DFT results

At the r2SCAN+D4 level, phosphorus trifluoride (PF3) (space group Ama2) (remark: doubtful) shows a hole conductivity effective mass (directional harmonic mean) of 5.231 mₑ.
According to HSE06, Ga2Se2Te (space group I4_1md) (biaxial ε_∥ = +1.5%, (001) plane) (remark: doubtful) has a hole conductivity effective mass (directional harmonic mean) of 0.534 mₑ.